CuInSeS (I2_12_12_1), gap: HSE06, wavelength: 1310, thickness: 500 by an independent-particle absorption spectrum (r²SCAN, shifted to HSE06's gap) -> calculated height of the onset of absorption above the band gap 0.04 eV, refractive index at 1310 nm 2.98, birefringence at 1310 nm 0.058
CuCo2SiO5 (C2/m) by r²SCAN+U -> formation energy -1.77 eV per atom